| formula | space group | case | functional | remark | result |
|---|---|---|---|---|---|
| ordered In0.25Al0.75P | P-43m | point defect Ca_Al, ordered alloy, elemental reference states for all atomic chemical potentials | r²SCAN with HSE06 band edges | not converged with the cell's size; not checked against measurements | defect formation energy at mid-gap 0.69 eV; equilibrium charge state for a mid-gap Fermi level -1 e |
| one S atom on free-standing graphene with a single C vacancy whose 3 rim atoms are replaced by N | - | - | HSE06-D3(BJ) on r²SCAN+rVV10 geometries | barely checked against measurements | adsorption energy at the most favorable site (isolated-atom reference, positive if exothermic) 2.18 eV; ΔE_trap at the deepest site (relative to a pristine-sheet adatom, negative if trapped) -1.65 eV |
| NiSi2 | Fm-3m | Sn on Si's site, rich limits set by the pure elements or spontaneous vacancies, ignoring other compounds | DFT (r2SCAN) | not checked against measurements | solution energy of Sn under Ni-rich conditions, relative to bulk Sn 1.14 eV; solution energy of Sn under Si-rich conditions, relative to bulk Sn 1.30 eV |
| H3PO4-mediated hydrolysis of the Si-O bond in the Si(CH2CH2CF3)(OH)2-OSiH3 cluster (low-k film or silane monolayer model) in aqueous solution | - | 3 extra explicit H2O, [etchant] = 1 M, associative alternative to the lowest pathway found | r²SCAN-D4/SMD//B3LYP-D4 | this method missed its lab check | Gibbs energy of activation at 25 °C taken as the largest increase from the reactants or any preceding minimum 88.2 kJ mol⁻¹ |
| InGaZnO4:B (R3m, 11.1% substitution on the Ga site, [B] = 1.4×10²¹ cm⁻³) | - | periodically doped crystal, Ga and Zn segregated by layer, neutral dopants in a Cs configuration, cell held at the pristine r2SCAN size and shape, no spin-orbit interaction | TASK on r²SCAN geometries | not checked against measurements; another form is close in energy, and other methods may prefer it; the valence band edge is ill-defined | computed mean energy of the in-gap impurity band above the valence band maximum 0.26 eV; computed low-energy edge of the impurity band in the forbidden gap, measured from the VB top 0.16 eV; computed upper limit of the impurity-induced band of gap states above the valence band maximum (VBM) 0.35 eV; fractional occupation of the impurity band in the band gap 100 %; B character of the in-gap impurity band 0.0 %; weight of the in-gap impurity band on the neighbors of B 29 % |
| step HCOOH* → COOH* + H* on p-cymene-precovered Ru(10-15) (0.6 p-cymene/nm²) | - | 1.69 nm² cell, cymene: p-cymene | harmonic transition-state theory on r²SCAN+rVV10//rev-vdW-DF2 | the same calculation in rev-vdW-DF2 missed its lab check on clean surfaces' barriers; the search may have missed a lower arrangement of the layer; any barrier to entering the layer is left out | log10 of the reactive sticking coefficient at 300 °C, neglecting site blocking by the layer 0.0 |
| a Si dangling bond (backed by three Si) near the interface of SiO2 on Si0.75Ge0.25(001) strained to Si | - | 0.8 Å into the Si0.75Ge0.25 from interface 2, total charge +1, reaction: Si-H → bare Si + H on a nearby anion | DFT (r2SCAN) | one path at one site in one model; the same calculation in HSE06 missed its lab check | energy of the transition state relative to the final state 0.00 eV |
| dissociative ionization of the gas-phase pyridine adduct WOCl4·py by electron impact into WOCl3·py⁺, neutral Cl and 2 electrons | - | py: pyridine | r²SCAN-D4//ωB97X-D3(BJ) | not checked against measurements | 0 K thermochemical limit for the reaction 9.81 eV |
| bare Ir(111) | - | ordered monolayer of the alcohol C18H38O (R-OH → RO* + ½ H2, R = octadecyl), 3.93 molecules per nm², 1 per cell | optB88-vdW on rev-vdW-DF2 geometries | not checked against measurements; a thicker slab probably binds a little more strongly | reaction energy per molecule relative to the uncoated surface and gas-phase molecules (negative = favorable) -2.18 eV |
| amorphous La2Si2O7 | - | reaction Si-O + H2 → Si-H + H-O of one molecule with one Si-O bond, at one 1.61 Å bond picked as typical, with the attacked Si bonded to 4 O, and the leaving O to 1 Si and 2 La at angles of 100° and 143° to the bond | PBE0-D3(BJ) on r²SCAN+rVV10 geometries | not checked against measurements; a learned potential made the glass; the search is unsure in glasses with a metal | ΔE(free molecule + empty glass → pre-reaction complex) 0.62 eV |
| initially bare Mo(100), then modified (added Cl: 7.6 per nm²) | - | recoil ejection of MoCl2 from the surface, kick along the outward normal to the group MoCl2 as a whole with ligands that it shared with its neighbours, which has 9 Mo-Mo and 2 Cl-Mo bonds to the surface and whose Mo lies 2.03 Å below the highest atom, 0.79 nm² cell at 0 K | DFT (r2SCAN) | this method missed its lab check on differences between elements' cohesive energies | frozen-fragment dissociation energy for loss of neutral MoCl2 8.88 eV |
| clean hexagonal La2O3(0001) slab | - | ordered monolayer of C6H6O (R-OH → RO* + H*, R = phenyl, H* on a surface anion) | optB88-vdW on rev-vdW-DF2 geometries | this kind of calculation missed its lab check; at one density or more, includes a rearrangement of the surface | packing density with the lowest energy per molecule among 2.99, 3.74 and 4.99 3.74 molecules/nm² |
| reaction Hf(HN(CH3)2)(N(CH3)2)2Cp(NH)* → Hf(N(CH3)2)2Cp(NH)* + HN(CH3)2* on Hf/N-terminated HfN(100) | - | - | r²SCAN+rVV10//rev-vdW-DF2 | the same calculation in rev-vdW-DF2 missed its lab check; the barrier may be far too high, as the path may not begin at the reactant's lowest pose; no saddle, as the path falls straight to the products | Ea along the proposed path (from the adsorbed reactant) 0.81 eV |
| Si-O bond breaking by OH⁻(aq) in SiO2 modeled as a SiF3-OSiH3 cluster | - | A-type (associative) path, +1 explicit H2O, 1 M etchant | DLPNO-CCSD(T)/CBS//B3LYP-D4 plus ωB97M-V/SMD solvation | this method missed its lab check; no saddle was found, so a constrained structure stands in for it; with so few waters the separated reactants lie too high, so the etchant seems too reactive | G_rel of the Si–O bond-forming, H-transfer transition state TS1 (25 °C, zero at separated reactants) 30.5 kJ mol⁻¹ |
| In-Zn-O in the amorphous phase (In:Zn at. ratio 1:5) | - | Zn atom (bonded to 4 O; 3.69 Å from the defect) (the lower in coupling of 2 such) at an O vacancy holding one H (charge -1; as H on metal; the missing O was bonded to 2 In and 2 Zn; nearest metals Zn at 1.8 Å, Zn at 2.0 Å, In at 2.3 Å, In at 2.7 Å and Zn at 3.4 Å) | HSE06 on r²SCAN geometries | such values missed their lab check; a learned potential made the glass; it may ionize in a larger cell; metals trap two of the electrons, and in HSE06 such forms are almost never as stable as charge +1 | zinc-67 quadrupolar coupling C_Q 15.5 MHz |
| Al(N(CH3)2)3 + RuCl4 → Al(N(CH3)2)3Cl + RuCl3 (all species adsorbed, RuAl(110), Al/Ru termination) | - | - | optB88-vdW//rev-vdW-DF2 | this method puts whole depositions too far uphill | ΔE_rxn (species adsorbed separately) 0.59 eV |
| surface reaction CH3CH2OH* → CH3CHOH* + H* over Rh(111) in the presence of 1.9 adsorbed acac groups per nm² | - | 1.57 nm² cell, acac: acetylacetonate | RPBE//rev-vdW-DF2 | the reactant is unbound in this method, so this means little | forward barrier Ea,fwd, referenced to the adsorbed reactant 1.03 eV |
| amorphous In-Zn oxide (In:Zn = 1:3) | - | O atom (of a hydroxyl; neighbours Zn at 1.97 Å (which has 4 O), Zn at 2.00 Å (4 O), Zn at 2.05 Å (4 O); H at 1.017 Å; 1.02 Å from the defect) at two interstitial H from a split H2 (charge 0; as one H on metal and a hydroxyl; the metals nearest to either H are Zn at 1.6 Å, Zn at 2.3 Å, Zn at 2.4 Å, Zn at 2.4 Å and Zn at 2.6 Å) | DFT (r2SCAN) | not checked against measurements; a learned potential made the glass; with the core hole its sign may differ | initial-state chemical shift of the O 1s binding energy from its mean in the defect-free film 1.58 eV; O 1s binding energy shift in the initial-state approximation, relative to the same atom without the defect 1.70 eV |
| Os | P63/mmc | point defect La_Os | RPBE on r²SCAN geometries | not checked against measurements; may not be converged with the cell's size | La defect formation energy (reference: elemental bulk La) 4.56 eV |
| Sb2Te3 | - | recoil event initiated on the tellurium sublattice, tetradymite structure, primary knock-on with 6 Sb bonds, 140 atoms at 0 K, r2SCAN+rVV10 cell, initial momentum along [0.61 -1 0.39 -0.08], 37° from the nearest bonded neighbour, 1.6 Å impact parameter on the Te atom 4.0 Å ahead, recoil energy 20.6 eV, single run | r²SCAN molecular dynamics | - | PE at 884.64 fs, referenced to the perfect lattice 10.42 eV; PE at 1319.64 fs, referenced to the perfect lattice 8.19 eV |
| fluorinated (-111) surface of monoclinic HfO2 with 18.3 F atoms per nm² | - | N atom (bonded to H, C and Si; one of 2 alike) of intact adsorbed SiH2(NHtBu)2, adsorbed at a surface density of 0.76 × 10¹⁴ per cm² | PBEsol ΔSCF on r²SCAN+rVV10 geometries | not checked against measurements; the surface is metastable, as it has a lower form; a bond of the surface opens | core-level N 1s binding-energy shift (relative to N bonded to H, C and Si in gaseous SiH2(NHtBu)2) 0.06 eV |
| single Pt adatom on the Au(100) surface | - | - | transition-state theory on RPBE with r²SCAN+rVV10's prefactor | the same calculation in r2SCAN+rVV10 missed its lab check on barriers; the prefactor is assumed, and may be tenfold off | adatom-surface atom exchange rate per path at 25 °C 1.3e+10 s⁻¹; adatom-surface atom exchange rate per path at 100 °C 3.7e+10 s⁻¹ |
| Si-O bond breaking by HF2⁻(aq) in SiO2 modeled as a Si(OH)2F-OSiH3 cluster | - | plus 4 explicit H2O, etchant conc. 1 M, proceeding associatively | LC-ωPBE-D3(BJ)/SMD//B3LYP-D4 | this method missed its lab check | Gibbs free energy of the reactant complex relative to the separated reactants at 25 °C 12.1 kJ mol⁻¹; activation free energy from the separated reactants to the first transition state (Si–F bond formation) at 25 °C 31.2 kJ mol⁻¹; free energy of intermediate 1 (adduct) at 25 °C with respect to the separated reactants 8.4 kJ mol⁻¹; Gibbs free energy change from the separated reactants to the second intermediate, an adduct, at 25 °C 33.1 kJ mol⁻¹; G(TS3, Si-O breaking) − ΣG(isolated reactants) at 25 °C 37.2 kJ mol⁻¹; ΔG(separated reactants → product complex) at 25 °C 2.5 kJ mol⁻¹ |
| H2PO4⁻ etching step on Si(OH)2-O in the Si(OH)2O(SiH2O)4 ring model of SiO2, cleaving its Si-O bond in water | - | plus 3 explicit H2O, etchant conc. 1 M, proceeding associatively | ωB97M-V/C-PCM//B3LYP-D4 | this method missed its lab check; the change with temperature is unreliable | log10 of the Eyring rate constant per bond (s⁻¹) at 80 °C and 1 M etchant 4.1; log10 of the Eyring rate constant per bond (s⁻¹) at 160 °C and 1 M etchant 3.7 |
| monoclinic HfO2(001) between TaC(001) electrodes | - | O atom (bonded to 2 Hf at 1.96 to 1.98 Å with an angle of 107°; 2.3 Å from the defect's centre; 3.4 Å into the monoclinic HfO2(001) from the electrode's outer plane) at an O vacancy (2.1 Å into the monoclinic HfO2(001) from the electrode's outer plane) in a stack | r²SCAN ΔSCF | atoms' shifts narrowly missed their lab check; one small model of the interface; the stack has a lower, rebuilt form; atoms move off their sites | EB(O 1s, with defect) − EB(O 1s, same atom without defect) -0.73 eV |
| short-circuited W(110)/ZrO2(001)/W(110) capacitor with a polar Pca2_1 film | - | 8 cation planes thick, bcc W strained to fit the film, abrupt single-domain model, polarization counted from cubic fluorite, with 1 O removed for each outermost cation at its top interface, at the top electrode | RPBE on r²SCAN+rVV10 geometries | the same calculation in r2SCAN+rVV10 missed its lab check; includes any change in the interface's bonding | change in electron barrier height on polarisation reversal (pointing away from the electrode minus towards it) 0.70 eV |
| H-free amorphous silicon oxycarbide with 9 at.% C (Si42C10O64 model) | - | reaction Si-O + CH3OH → Si-OCH3 + H-O of one molecule with one Si-O bond, representative scissile bond of 1.67 Å, attacked Si center bearing 3 O and 1 C, departing O 2-fold coordinated by Si with a bond angle of 131° | PBE0-D3(BJ) on r²SCAN+rVV10 geometries | the glass is a bond-switching model | computed band gap at Γ of the host cell before the molecule is added 6.71 eV; computed Γ-point band gap of the supercell in the pre-reaction complex 6.71 eV; computed E_LUMO − E_HOMO at Γ for the TS cell 6.73 eV; computed Eg(Γ) of the product cell 6.62 eV |
| Ti | P63/mmc | free-standing (10-11) slab, 1.78 nm thick,, atomic layers: 16, termination: Ti (both surfaces), as-cut outer layer spacing: 0.37 Å | PBEsol on rescaled r²SCAN geometries | not checked against measurements | energy ΔE above the bulk crystalline phase (T = 0 K) 0.251 eV atom⁻¹; effective surface energy γ_eff at 0 K (excess energy per nominal area) 2.12 J/m^2 |
| zinc-blende ZnS(110), with one H2S for each top Zn, a third of them split into SH and H | - | surface S atom (bonded to 2 H and Zn; donating an H bond to Br, donating an H bond to S; level with the adsorbate-free surface's top heavy atom) beside reacted HBr (split into Br (on Zn) and H (on S)), coverage 0.82 per nm² | r²SCAN on r²SCAN+rVV10 geometries | the surface is metastable, as it has a lower form; other products may be lower | ground-state Bader charge of S -0.23 e; QTAIM charge of S in the presence of the core hole, including the hole's charge -0.22 e |
| SiO2 | P3121 | trigonal α-quartz lattice, (01-11)[-12-1-3] shear loading, other strains unconstrained | HSE06 on r²SCAN geometries | the indices depend on the axes' setting, which may be turned 180° about c from the usual one; on a coarse k-mesh that may miss the band edges | band gap (at r2SCAN's first peak of stress) 6.10 eV |
| F_i in a-Ga-Zn-O (Ga:Zn = 1:5) | - | site average | HSE06 (relaxed in HSE06) | a learned potential made the glass; not checked against measurements; a lower hop is often missed; one hop doesn't show how mobile it is | lowest single-hop migration barrier of F, charge -1 0.80 eV |
| Al2O3 on InGaZnO4 (both amorphous) | - | O atom (bonded to 3 Al at 1.82 to 2.13 Å and 1 In at 2.13 Å; bonded to the added In; 4.0 Å into the amorphous Al2O3 from the interface) at In on Al's site (charge 0; 5.1 Å into the amorphous Al2O3 from the interface) in a stack | HSE06 ΔSCF | atoms' shifts narrowly missed their lab check; one small model of the interface | oxygen 1s binding energy minus its average over the interior of the amorphous Al2O3 lacking the defect 0.62 eV |